First-principles data

According to r²SCAN, an O vacancy with added 2 H near the interface of SiO2 on Si0.75Ge0.25(110) strained to Si (depth in a-SiO₂ = 0.3 Å, relative to interface 1) (remark: one site in one model; one charge is only metastable; the same calculation in HSE06 missed its lab check) has a defect transition level (0/-1) above EV of Si₀.₇₅Ge₀.₂₅ of 3.31 eV, a defect transition level (0/-2) above EV of Si₀.₇₅Ge₀.₂₅ of 2.23 eV and a defect transition level (-1/-2) above EV of Si₀.₇₅Ge₀.₂₅ of 1.16 eV. According to HSE06, V_Si near the interface of HfO₂-capped SiO₂ on Si₀.₇₅Ge₀.₂₅(001) strained to Si (interface 4 (SiO₂ at the lower (001) face of Si₀.₇₅Ge₀.₂₅), 3.1 Å into Si₀.₇₅Ge₀.₂₅, bonded to 2 Ge + 2 Si) (remark: one site in one model; one charge is only metastable; a nearby site is lower; a lower state of another sort isn't counted; not converged with the cell's size; this method missed its lab check) has a defect transition level (+1/0) above EV of Si₀.₇₅Ge₀.₂₅ of -0.03 eV, a trap depth below the Si₀.₇₅Ge₀.₂₅ conduction band edge, +1/0 transition of 0.95 eV, a +1/0 trap level above the valence band edge of amorphous HfO₂ of 3.46 eV, an energy from the +1/0 transition level up to the amorphous HfO₂ CBM of 2.10 eV, a +1/0 trap level above the valence band edge of amorphous SiO₂ of 4.03 eV and an energy from the +1/0 transition level up to the amorphous SiO₂ CBM of 3.45 eV. At the HISS level, N on Si's site near the interface of pseudomorphic Si0.75Ge0.25 on Si(001) (3.1 Å deep in Si₀.₇₅Ge₀.₂₅, measured from interface 1) (remark: one site in one model; the same calculation in HSE06 missed its lab check) shows a defect transition level (+1/0) above EV of Si₀.₇₅Ge₀.₂₅ of 0.12 eV and a defect transition level (0/-1) above EV of Si₀.₇₅Ge₀.₂₅ of 0.89 eV.